DFT results

ZnO (space group P63mc), I2 stacking fault on (0001), under 2% tensile biaxial strain in the plane
functional: LDA on r2SCAN geometries
−eΔφ across the fault, going toward the cation face (φ = electrostatic potential): -0.245 eV

hexagonal C1 Si1 (space group P6_3mc), stacking fault denoted (4,1) in Zhdanov's notation, lying in the (0001) plane, polytype 4H (Ramsdell), Zhdanov stacking sequence running towards the Si face
functional: LDA on r2SCAN geometries
−eΔφ across the fault, going toward the cation face (φ = electrostatic potential): -0.064 eV

cubic indium antimonide InSb (space group F-43m), 3-layer microtwin on (111), both interfaces combined
functional: HSE06 on r2SCAN geometries
remark: the cell has little or no gap
−eΔφ across the fault, going toward the cation face (φ = electrostatic potential): 0.002 eV

BN (space group F-43m), inclusion of four hexagonally stacked layers on (111), both faces together
functional: LDA on r2SCAN geometries
−eΔφ across the fault, going toward the cation face (φ = electrostatic potential): 0.155 eV